DFT results

an O vacancy near the interface of a Hf0.5Zr0.5O2 and SiO2 bilayer on Si(001), Hf0.5Zr0.5O2 outermost (in amorphous Hf0.5Zr0.5O2, 1.7 Å from the first SiO2/Hf0.5Zr0.5O2 interface (interface 2), site coordinated by 3 Hf) was studied in HISS (remark: one site in one model; not converged with the cell's size; a lower structure may be missing; the same calculation in HSE06 missed its lab check), where its Et − Ev (+2/0), Si equals 0.86 eV.
Within HISS, a Si vacancy near the interface of Si4O5N2 on Si(001) (5.1 Å into the Si from interface 1, at a site bonded to 4 Si) (remark: one site in one model; a nearby site is lower; a lower state of another sort isn't counted; the same calculation in HSE06 missed its lab check) is found to have an Et − Ev (0/-1), Si of 1.39 eV.